Within ωB97M-V/SMD//B3LYP-D4 with no outer waters, aqueous-phase [Au(C₂H₃N₃)(OH)] (linear, singlet, ligand bound by 1 ring N, protonated at ring N; ligand, in any protonation state: 1,2,4-triazole) is found to have an Au–ligand Wiberg bond order (ring N donor) of 0.39 and an Au–OH Wiberg bond index of 0.43.
aqueous-phase [Au(C₆H₄N₃)(H₂O)] (linear, singlet, ligand bound by 1 ring N; ligand, in any protonation state: benzotriazole) was studied in ωB97M-V/SMD//B3LYP-D4 with no outer waters, where its Au–ligand Wiberg bond order (ring N donor) equals 0.49 and its Au–O(H2O) WBI equals 0.27.